H/Si(110) (H-capped everywhere but the reacting site), band of the wag of SbH2 bonded to Si (mixed with the motion of the slab's own bonds; one mode per cell) at the reacting site after the step SbH3(g) → SbH2* + H* (at two bonded surface atoms (bare Si and bare Si)), cell covering 1.3 square nanometres
functional: r2SCAN+rVV10
remark: the product may have lower forms
harmonic wavenumber: 528 cm-1

OH-terminated amorphous SiO2 (4.1 OH nm⁻²), band of the C-H stretch of CH2 bonded to C and N (the higher in wavenumber of 2 such; one mode per cell) at the reacting site before the step O-H* + O-Hf(NEtMe)3* → (O)2Hf(NEtMe)2* + HNEtMe (earlier: Hf(NEtMe)4 binds at O-H and loses NEtMe as HNEtMe), cell covering 1.5 square nanometres
functional: r2SCAN+rVV10
remark: such values missed their lab check in r2SCAN+rVV10; one small patch, and a learned potential made the glass
harmonic wavenumber: 3003 cm-1
anharmonic wavenumber (Morse estimate): 2865 cm-1
harmonic wavenumber with D in place of H: 2222 cm-1